Calculated properties

Within r2SCAN+rVV10, Zr4GeTe5 in C2/m is found to have a formation energy of -1.02 eV/atom.

The (210) surface of Cu3GaTe4 in Pmn21 was studied in r2SCAN+rVV10, where its work function equals 5.34 eV.

Hf3Sc in P63/mmc was studied in the Boltzmann equation for a metal (r2SCAN, scaled by Ziman's formula, with PBEsol's spin-orbit correction), where its phonon-limited resistivity at 77 K by Ziman's formula equals 8.65 μΩ cm.

Within r2SCAN, harmonic, PbBAsO5 in P31 (element: Pb) is found to have a lowest optical phonon at Γ (negative if imaginary) by r2SCAN of 53 cm⁻¹, a highest phonon at Γ without the LO shift by r2SCAN of 1126 cm⁻¹, a lowest phonon among the waves that double the cell (negative if imaginary) by r2SCAN of 40 cm⁻¹, a most imaginary phonon (negative, or 0 if there is none) by r2SCAN of 0 cm⁻¹, a top of the phonon spectrum by r2SCAN of 1136 cm⁻¹ and a mean phonon frequency by r2SCAN of 451 cm⁻¹.

NiZr2As2 in P63/mmc was studied in r2SCAN+rVV10, where its density equals 7.48 g/cm³, its energy above competing phases equals -31 meV/atom, its cohesive energy equals 5.76 eV/atom and its states at Fermi level equals 0.16 per eV per atom.

MoNb2O8 in P1 was studied in r2SCANh, where its computed band gap equals 3.20 eV.

Within AMSET without the carriers' screening of phonons (r2SCAN's bands fitted to HSE06's, with spin-orbit coupling), BaSe2S in P-421m is found to have a share of polar phonons in the pure crystal's scattering of electrons at 900 K of 98 %, a ratio of the best axis's peak power factor with electrons at 900 K by AMSET to the worst axis's at that doping of 1.4, a peak power factor with electrons at 900 K by AMSET along the best axis of 5.1 μW/(cm K²), a conductivity with 10¹⁹ electrons per cm³ at 900 K by AMSET of 7 S/cm and a mobility with 10¹⁹ electrons per cm³ at 900 K by AMSET of 5 cm²/(V s).

Within r2SCAN meta-GGA, AlMoGe in P3212 is found to have a rise of the highest Raman-active line for 1% of linear compression of 16.3 cm⁻¹.

Within TASK, SrZr2O5 in Cmcm is found to have a computed excess of the least direct gap over the band gap in TASK of 0.00 eV.

Fe in Im-3m (no spin) was studied in r2SCAN meta-GGA, where its density equals 9.16 g/cm³, its cohesive energy equals 3.61 eV/atom and its states at Fermi level equals 2.641 per eV per atom. In experiments on Fe (Im-3m), the cohesive energy is 4.2 eV per atom (sublimation energy). In experiments on Fe (bc cubic, Im-3m), the density is 7.86 g/cm³ (293 K).

ZnCaSr in P4/nmm was studied in r2SCAN meta-GGA, where its shear modulus equals 14 GPa and its Young's modulus equals 35 GPa.

Within G0W0@r2SCAN, SrMg5Al2 in Immm is found to have a lifetime of electrons at 2 eV by G0W0 of 7.3 fs, an inelastic mean free path of electrons at 2 eV by G0W0 of 4.3 nm, an inelastic mean free path of electrons at 5 eV by G0W0 of 1.0 nm, a lifetime of holes at 2 eV by G0W0 of 4.0 fs and an inelastic mean free path of holes at 2 eV by G0W0 of 3.0 nm.

Within spin-polarised G0W0@r2SCAN (with r2SCAN+U's spin-orbit coupling added), NiGeO3 in R-3 (start: r²SCAN) is found to have a band gap by G0W0 from r2SCAN with spin-orbit coupling of 4.23 eV, a splitting of the conduction edge between the spins by G0W0 from r2SCAN with spin-orbit coupling of 0.00 eV and a margin from the conduction edge up to the lowest empty d level by G0W0 from r2SCAN with spin-orbit coupling of 0.82 eV.

TaLi7O6 in R3 was studied in HSE06 hybrid DFT, where its computed least direct gap equals 6.40 eV, its computed band gap with spin-orbit coupling equals 6.14 eV, its density equals 4.23 g/cm³ and its energy above competing phases equals 32 meV/atom.

Within r2SCAN meta-GGA, Cu3CaGe2 in P6/mmm is found to have a volume of 16.3 Å³/atom.

Within r2SCAN meta-GGA, Ti3Sc5N8 in R-3m is found to have a density of 4.74 g/cm³, an energy above competing phases of 4 meV/atom, a cohesive energy of 6.62 eV/atom and a states at Fermi level of 0.27 per eV per atom.